DFT results

| Crystal | Space group | Case | Theory | Calculated band gap [eV] |
|---|---|---|---|---|
| CsRbSn2O3 | R-3m | -2.4% biaxial strain in the (10-10) plane | WC | 1.0 |
| In2GaAsSb2 | P3m1 | +1.5% biaxial strain in the (0001) plane, other dimensions held | WC | 0.0 |